Computed values

Crystal & Symmetry & Case & Theory & Remark & Result \\
\hline
BiSn$_2$Zn & R3m & (11$\bar{2}$0) surface, 6.5 Å film & r2SCAN & doubtful & N(E) within ~0.2 eV of E$_F$ 0.311 states/eV per atom \\
Al$_3$Co$_2$Mn & P4/mmm & - & PBEsol & - & N(E) within ~0.2 eV of E$_F$ 0.499 states/eV per atom; spin polarisation of the electronic states near the Fermi level -18.74 %; shear modulus (VRH average) 108.3 GPa; VRH Young's modulus 269.4 GPa; elastic constant C$_{11}$ 300.5 GPa; elastic constant C$_{12}$ 116.4 GPa \\